We ran DFT-PBEsol on ordered Si0.25Ge0.75C [#215] (+3% biaxial strain in (111), no Poisson relaxation) and found that its static εr is 11.5.
When α-BeBr2 ([001] axis strained uniaxially by -1.5%) is calculated with PBE+D3(BJ), the static εr is 4.1.
We ran DFT-PBEsol on ordered Ba0.5Sr0.5TiO3 [#160] (remark: doubtful) and found that its static εr is 133.4. Measurements on Ba0.5Sr0.5TiO3 (alloy, Pm-3m) find a static permittivity of 1164 (ceramic, 298 K).
When Al2S3 [#146] is calculated with DFT-PBEsol, the static εr is 9.5.
We ran PBEsol+U on wurtzite CuI and found that its static εr is 6.9. When CuI (F-43m) is measured, the static permittivity is 6.5.
We ran DFT (LDA) on ordered KTa0.5Nb0.5O3 [#225] (under 2.5 GPa pressure) (remark: doubtful) and found that its static εr is 723.3. Measurements on KTa0.5Nb0.5O3 (alloy) find a static permittivity of 290 (at 12.5 GHz, 350 nm film on R-plane sapphire, resonant cavity).
We ran DFT-r2SCAN on rocksalt CaO and found that its static εr is 14.1. Experiment gives it a static permittivity of 11.8 (283 K, at 2 MHz).
We ran DFT-PBE on HfO2 [#62] (constrained to the TiO2 lattice) and found that its static εr is 6.8. Measurements on unstrained HfO2 (phase not stated) find a static permittivity of 25 (298 K).
We ran DFT-PBEsol on antifluorite K2Se [#225] and found that its static εr is 6.1.
When AlBN2 [#8] (biaxially strained by +0.5% in the (001) plane) is calculated with DFT-PBE, the static εr is 11.0.
We ran DFT-PBE on rocksalt MgS [#225] (under 10 GPa pressure) and found that its static εr is 11.5. Measurements on MgS (rock salt, Fm-3m) at ambient pressure find a static permittivity of 11.
When anti-CdCl2-type Cs2O [#166] (biaxially strained by -1% in the (0001) plane) is calculated with DFT-PBEsol, the static εr is 11.5.